Computed values

## HfTa<sub>3</sub>C<sub>2</sub>N<sub>2</sub> (P3m1)
DFT (PBEsol) results
formation energy: -0.75 eV per atom

## Pt4GeSi (P4/mmm)
DFT (PBEsol) results
resistivity times mean free path, ρλ (in the basal plane): 18.07 10⁻¹⁶ Ω m²
resistivity times mean free path, ρλ (along c): 6.625 10⁻¹⁶ Ω m²
Poisson's ratio (Hill average): 0.362
longitudinal speed of sound in a polycrystal: 4.412 km/s
transverse speed of sound in a polycrystal: 2.051 km/s
elastic Debye temperature: 273.5 K

## Pd4SnBi (F-43m)
DFT (PBEsol) results
remark: without LO-TO splitting
highest zone-center phonon frequency: 283 cm⁻¹

## CaLa3Pd2Zn4 (C2)
SG4 results
calculated band gap: 0.00 eV

## Al<sub>4</sub>NP<sub>3</sub> (Amm2)
r2SCAN meta-GGA results
formation energy: -0.74 eV per atom

## C (Fd-3m), +4.5% shear strain between [110] and [001]
DFT-LDA results
calculated smallest direct gap: 4.818 eV
lab value: unstrained C (diamond, Fd-3m): smallest direct gap = 7.3 eV (298 K)

## Ga2Al2P3Sb (Amm2)
r2SCAN meta-GGA results
volume: 22.4 Å³ per atom

## SnS (Cmc2<sub>1</sub>)
optB88-vdW results
calculated band gap: 0.96 eV
lab value: SnS (herzenbergite, Pnma): band gap = 1.1 eV (indirect)

## Cs2GeF6 (Fm-3m)
HSE06@PBE results
calculated band gap: 8.69 eV

## orthorhombic GeS (Pnma), +1.5% shear strain between [010] and [100]
rVV10 results
remark: without LO-TO splitting
highest zone-center phonon frequency: 308 cm⁻¹

## Cd<sub>2</sub>ZnSe<sub>3</sub> (I-4m2), at 1.5 GPa
PET-OMat-S+D3(BJ) (machine-learned potential) results
volume: 25.9 Å³ per atom

## Ta<sub>2</sub>NbMo<sub>5</sub> (C2/m)
optB86b-vdW results
density of states within about 0.2 eV of the Fermi level: 0.509 states/eV per atom